DFT results

Crystal	Symmetry	Case	Theory	Remark	Theoretical energy band gap [eV]	lab value
intermetallic TaFe4Zn	F-43m	-	DFT-PBEsol	-	0.00	-
intermetallic Fe5In	P4/mmm	-	PBEsol+DMFT	-	0.00	-
Ga3B2P2Sb3	I-4m2	-	SCAN	-	0.00	-
thallium iron selenide Tl2FeSe2	Ibam	on the lattice of K2FeSe2	PBEsol+DMFT	-	0.00	-
Cd2Hg4S3Se3	P3m1	+3.6% biaxial strain in the (0001) plane	hybrid DFT (HSE06)	-	0.40	-
C32H16O6	P21/c	-	HSE06+D3(BJ)	doubtful: the cell isn't fully relaxed	1.57	-
intermetallic Cd4MnPd5	P4/mmm	spins ferromagnetic	hybrid DFT (HSE06)	-	0.00	-
C2H9N11O8	C2/c	-	DD-r2SCANH	-	6.41	-
intermetallic RhSn	P213	-	HSEsol	-	0.00	-
LaFCl2	R3m	+1% uniaxial strain along [1-100]	B3LYP	-	6.33	-
intermetallic IrPtNi2Al4	I4mm	+3% uniaxial strain along [110], other dimensions held	HSE12s+SOC	-	0.00	-
MnCoSn	I4mm	-	WC	-	0.00	-
hafnium zirconium selenide HfZr3Se12	Cm	-3% uniaxial strain along [010]	rVV10	-	0.00	-
GeSi7	P-4m2	-	GW (G₀W₀@PBE)	-	1.03	-
rhenium oxytetrafluoride	C2/c	-	HISS	-	4.06	-
Sr2CuCrO3S	Pmmn	spins up-down-up-down	hybrid DFT (HSE06)	doubtful	2.58	-
intermetallic ZrAgIn	P-62m	-	N12	-	0.00	-
scandium titanium phosphide Sc3Ti5P8	R-3m	-	DFT (r2SCAN)	-	0.00	-
Fe2CoMn3	P2/m	-1.5% biaxial strain in the (010) plane	PBEsol+DMFT	-	0.00	-
sodium palladium bromide Na2PdBr6	R-3	-	HSE06+D3(BJ)	-	1.74	-
intermetallic Fe2Ru9Zn	P4/mmm	-	rMS-RPBEl	-	0.00	-
intermetallic NbCo3NiAg	R3m	at 6 GPa	PBEsol+DMFT	-	0.00	-
cesium zinc sulfide Cs2ZnS2	Ibam	-	hybrid DFT (HSE06)	-	3.66	-
intermetallic CeIr3	R-3m	-1.6% uniaxial strain along [11-20]	BEEF-vdW	-	0.00	unstrained CeIr3 (R-3m): band gap 0 eV (a metal, no gap)
hexagonal zinc selenide	-	-2.25% uniaxial strain along [1-100], other dimensions held	hybrid DFT (HSE06)	-	2.39	unstrained ZnSe (wurtzite, P63mc): band gap 2.8 eV (0 K, direct)
Bi2Si2O7	C2/m	-0.5% biaxial strain in the (001) plane	hybrid DFT (HSE06)	-	3.55	-
intermetallic ScRuZn5	P4/mmm	on the lattice of ScRuAl5	DFT (r2SCAN)	-	0.00	-
Th2NAsO	Cm	-	DFT (LDA)	-	0.66	-
Bi3SbTe3	P21/m	-	hybrid DFT (HSE06)	-	0.78	-
InGa4AlP6	Pmm2	-	hybrid DFT (HSE06)	-	2.25	-
Pb2Zn2S3Te	R3m	on the lattice of Pb2Cd2S3Te	MS1	-	0.82	-
HfTi2Fe3Co3Ga3	Imm2	-	HISS	-	1.45	-